DFT results

transition-state theory on optB88-vdW//r2SCAN+rVV10 predicts that the reaction Hf(NMe2)4 → HfC8H24N4(H)* (in which the surface's O-H bond parts, with what it took from the surface in brackets; Hf(NMe2)4 = tetrakis(dimethylamido)hafnium) on monoclinic HfO2(001) (aminated, bridging NH2: 3.8 nm⁻², bridging OH: 3.8 nm⁻²) (1.06 nm² supercell, gas pressure 10 Pa) (remark: r2SCAN+rVV10 missed its lab check on sticking probabilities; crowded by its periodic images; the product can fall back, so it assumes a further step that takes 1 s; the slab has a lower form; with estimated vibrations) has a log10 of the net turnover frequency in s⁻¹ at 150 °C, neglecting competing reactions of 3.7, a log10 of the net turnover frequency in s⁻¹ at 250 °C, neglecting competing reactions of -0.6, a log10 of the net turnover frequency in s⁻¹ at 350 °C, neglecting competing reactions of -3.7 and a log10 of the net turnover frequency in s⁻¹ at 450 °C, neglecting competing reactions of -5.8.